First-principles data

Task: estimate the PBEsol result for Zn₇Rh (Fm3̄m).
Answer: lowest optical phonon at the zone centre (negative if imaginary) 100.1 cm⁻¹, electron-phonon coupling constant λ 0.449 and electrons' mean free path at 300 K 7.848 nm

Task: estimate the SevenNet-0+D3(BJ) (machine-learned potential) result for ordered Cs₀.₅Li₀.₅AgTe (P3̄m1).
Answer: lowest optical phonon at the zone centre (negative if imaginary) 23.55 cm⁻¹

Task: estimate the rVV10 result for Al4Se3S3 (Cm).
Answer: lowest optical phonon at the zone centre (negative if imaginary) 51.52 cm⁻¹

Task: estimate the PET-OMAD-S (machine-learned potential) result for Sn₈CSi (I4̄).
Answer: lowest optical phonon at the zone centre (negative if imaginary) 43.60 cm⁻¹

Task: estimate the LDA result for MgAuP (P4/nmm).
Answer: lowest optical phonon at the zone centre (negative if imaginary) -88.58 cm⁻¹

Q: What does r2SCAN+D3(BJ) give for BiNO₂F₆ (Cmmm) (at 3 GPa)?
A: The lowest optical phonon at the zone centre (negative if imaginary) is -53.63 cm⁻¹.

Task: estimate the HSE06 result for Mg₂Hf₄CN (P3̄m1).
Answer: lowest optical phonon at the zone centre (negative if imaginary) 35.40 cm⁻¹

Task: estimate the rVV10 result for MnSnS₄ (P2/m) (+4.5% shear strain between [010] and [001]).
Answer: lowest optical phonon at the zone centre (negative if imaginary) 92.94 cm⁻¹

Q: What does PBEsol give for Ti₅Pd (Cmmm)?
A: The lowest optical phonon at the zone centre (negative if imaginary) is 74.33 cm⁻¹.

Q: What does SevenNet-l3i5 (machine-learned potential) give for LuNbSe₄ (C2/c)?
A: The lowest optical phonon at the zone centre (negative if imaginary) is 50.96 cm⁻¹.

Q: What does PET-OMAD-S (machine-learned potential) give for PbSnSe2 (P4/mmm) (+1.6% biaxial strain in the (001) plane, other dimensions held)?
A: The lowest optical phonon at the zone centre (negative if imaginary) is -56.12 cm⁻¹.

Q: What does PET-OMat-S+D3(BJ) (machine-learned potential) give for MgAl₂SnO₆ (P3̄m1)?
A: The lowest optical phonon at the zone centre (negative if imaginary) is -91.02 cm⁻¹.

Q: What does LDA+SOC give for MgGeAs2 (I-42d) (at 1.5 GPa)?
A: The lowest optical phonon at the zone centre (negative if imaginary) is 59.25 cm⁻¹.

Task: estimate the PBEsol result for Ba₅OSe₄ (Immm).
Answer: lowest optical phonon at the zone centre (negative if imaginary) -128.0 cm⁻¹, mean electronic relative permittivity 5.468 and long-wavelength refractive index (mean over directions) 2.338

Q: What does PBEsol give for ZrTiAu (I4mm)?
A: The lowest optical phonon at the zone centre (negative if imaginary) is 111.2 cm⁻¹.

Task: estimate the HSE06 result for LaCuAs (P6₃/mmc) (on the lattice of LaAgAs).
Answer: lowest optical phonon at the zone centre (negative if imaginary) 82.04 cm⁻¹

Task: estimate the r²SCAN result for Pd₅Al (C2/m) (on the lattice of Pd5Sn).
Answer: lowest optical phonon at the zone centre (negative if imaginary) 61.40 cm⁻¹

Task: estimate the CHGNet 0.3.0+D3(BJ) (machine-learned potential) result for Sn4TiS4Se6 (P3m1) (at 4 GPa).
Answer: lowest optical phonon at the zone centre (negative if imaginary) 11.60 cm⁻¹

Task: estimate the GFN1-xTB (tight binding) result for ordered AlP₀.₇₅As₀.₂₅ (P4̄m2) (+1% biaxial strain in the (001) plane).
Answer: lowest optical phonon at the zone centre (negative if imaginary) 77.50 cm⁻¹

Q: What does PBEsol give for Na4AuIBrCl (P2/m)?
A: The lowest optical phonon at the zone centre (negative if imaginary) is 30.57 cm⁻¹, the mean electronic relative permittivity is 3.783 and the long-wavelength refractive index (mean over directions) is 1.945.

Q: What does PBEsol give for double perovskite Ba₂ScNbO₆ (Fm3̄m)?
A: The lowest optical phonon at the zone centre (negative if imaginary) is 85.23 cm⁻¹, the mean lattice thermal conductivity at 300 K is 5.710 W/(m K) and the mean lattice thermal conductivity at 300 K with a single isotope of each element is 5.722 W/(m K).

Task: estimate the PET-OMAD-S+D3(BJ) (machine-learned potential) result for BaCaZnBi₂ (Cmc2₁) (+0.5% biaxial strain in the (001) plane).
Answer: lowest optical phonon at the zone centre (negative if imaginary) 40.15 cm⁻¹

Q: What does PBEsol give for Sr₂Cd₃O₅ (Immm)?
A: The lowest optical phonon at the zone centre (negative if imaginary) is -155.1 cm⁻¹.

Q: What does r²SCAN give for Sr₂Ag₂AsPO₈ (Amm2) (-2% uniaxial strain along [010])?
A: The lowest optical phonon at the zone centre (negative if imaginary) is 27.09 cm⁻¹, the mean electronic relative permittivity is 3.312 and the long-wavelength refractive index (mean over directions) is 1.820.

Q: What does PBEsol give for Ti4CoSi (I422)?
A: The lowest optical phonon at the zone centre (negative if imaginary) is -44.07 cm⁻¹.

Task: estimate the PBEsol result for Ti₂IrGe₅ (C222).
Answer: lowest optical phonon at the zone centre (negative if imaginary) 55.74 cm⁻¹

Task: estimate the PET-OMat-S (machine-learned potential) result for K₂CaZnSTe₂ (Cm).
Answer: lowest optical phonon at the zone centre (negative if imaginary) 58.15 cm⁻¹

Q: What does MACE-MPA-0+D3(BJ) (machine-learned potential) give for Cs2Cu2SSe (Amm2)?
A: The lowest optical phonon at the zone centre (negative if imaginary) is 31.48 cm⁻¹.

Task: estimate the SevenNet-0 (machine-learned potential) result for NaLuBi₂O₆ (R3).
Answer: lowest optical phonon at the zone centre (negative if imaginary) 93.30 cm⁻¹

Q: What does PBEsol give for Co3N (P-6m2)?
A: The lowest optical phonon at the zone centre (negative if imaginary) is 138.4 cm⁻¹.

Q: What does PBEsol give for SrTaNO2 (Ima2)?
A: The lowest optical phonon at the zone centre (negative if imaginary) is -95.10 cm⁻¹.

Task: estimate the PET-OMat-S (machine-learned potential) result for CoPdSi4 (R-3m).
Answer: lowest optical phonon at the zone centre (negative if imaginary) 82.12 cm⁻¹